[r2SCAN+rVV10] vitreous CaMgSi2O6, reaction Mg-O + HF → Mg-F + H-O of one molecule with one Mg-O bond, for one 1.97 Å bond chosen as representative, with 4 O around the Mg under attack and 1 Si plus 2 Mg around the leaving O, at 112° and 125° to the bond (remark: a learned potential made the glass; other bonds change too; the molecule falls apart with no barrier; the attacked bond doesn't fully break): zero-point correction to the reaction energy (from the free gas and the empty glass) = 0.10 eV
[r2SCAN+rVV10] Si0.5Ge0.5(100)-(2×1), with one H on each dimer atom, etch step (*Si)2SiH2 → the surface without it + SiH2(g) (SiH2 leaving; once the site has reacted with 1 H2), at the Si that starts bonded to H at 1.49, H at 1.49, Si at 2.35 and Si at 2.35 Å, whose 2.35 Å bond breaks, 1.22 nm² cell (remark: one random arrangement of the alloy): zero-point correction to the reaction energy (to the separated products) = -0.19 eV